formula, space group, functional, remark, energy of mixing from CaLu2O4 and CaY2O4 in the Cmcm structure [meV/atom]
CaYLuO4, Cmc21, DFT-HSE06, doubtful: it includes the strain energy of another functional's geometry, 0.236